First-principles data

Formula	System	Functional	Remark	Arrhenius activation energy at 400 °C, relative to the adsorbed state [eV]	log10 of the prefactor of the reaction from the adsorbed state in s⁻¹ at 400 °C	Decadic logarithm of the rate coefficient in s⁻¹ for reaction out of the adsorbed state at 400 °C	Decadic logarithm of the reverse reaction rate constant, k in s⁻¹, at 400 °C	Activation energy from the local Arrhenius slope for gaseous product desorption at 400 °C [eV]	Base-10 logarithm of the Arrhenius A factor for release of the gaseous product from the surface, in s⁻¹, at 400 °C
non-crystalline Si$_{3}$N$_{4}$ with 4.3 surface NH$_{2}$ and 4.3 surface NH per square nanometer	reaction N-H* + MoO2Cl2 → N-MoO2Cl* + HCl at a full inhibitor layer of pinacolborane (bound by HBpin + H* → BC6H12O2* + H2; 1.7 per nm²), less one molecule per cell,, surface cell area 1.16 nm², p = 10 Pa	transition-state theory on r2SCAN+rVV10	not checked against measurements; its edge-sharing tetrahedra may be unusually reactive; one patch of a glass that a learned potential made; the slab has a lower form; with estimated vibrations	1.31	13.2	3.4	10.3	0.49	15.3